First-principles data

[r²SCAN] Pd3PtB (No. 74): interband ε2 (0.5 eV) = 64, interband ε2 (0.75 eV) = 52, interband ε2 (1 eV) = 42, interband ε2 (1.25 eV) = 33, interband ε2 (1.5 eV) = 24, interband ε2 (2 eV) = 16
[r²SCAN] Ba3AgSbO6 (R-3c): bulk modulus = 95 GPa